Calculated properties

AsIn$_{6}$P$_{5}$ in Pm, Sn incorporated on the As sublattice, site fraction 1/4 by LDA (remark: doubtful: it includes the strain energy of another functional's geometry) => ΔE$_{sub}$ 1.54 eV
CGe$_{3}$Sn$_{2}$ in Cm, neutral native C interstitial, simulation box of 30 atoms by PBEsol => DOS within ~0.4 eV of E$_{F}$ 0.203 states/eV per atom
At$_{3}$La in Cmcm, 2D sheet, 1L by HSE06+D3(BJ) => theoretical band gap 2.60 eV
Fe$_{4}$MgRh$_{5}$ in P4/mmm, (110) facet, 8.4 Å slab by HSE06 (remark: doubtful: it includes the strain energy of another functional's geometry) => surface formation energy 2.08 J/m2
Al$_{3}$Fe$_{5}$ in Im-3m, neutral Fe antisite on the Al site, Al-rich limit, 32-atom supercell by PET-OMat-S (machine-learned potential) => defect formation enthalpy ΔH$_{f}$ 1.16 eV
RbClF in I4/mmm, neutral F vacancy, 30-atom cell by PBEsol => theoretical gap between the highest occupied and lowest unoccupied levels 0.853 eV
AsCa$_{2}$I in R-3m, (11-20) facet, 4.3 Å slab by PBEsol => surface formation energy 0.62 J/m2
Ti4Fe in I4/m, (110) surface, 15.0 Å film by PBEsol => surface formation energy 1.94 J/m2
RhSb in Pnma, (001) surface, 15.8 Å film by r2SCAN+SOC => theoretical band gap 0.00 eV
Si$_{2}$Ta$_{2}$Ti in P4/mbm, Sb incorporated on the Si sublattice, site fraction 1/12 by AM05 => ΔE$_{sub}$ 2.74 eV
InLaPd in P-62m, (10-10) facet, 13.1 Å slab by PBEsol => theoretical band gap 0.00 eV
AsB$_{3}$PSb in Cm by HISS+SOC => theoretical lowest direct bandgap 1.985 eV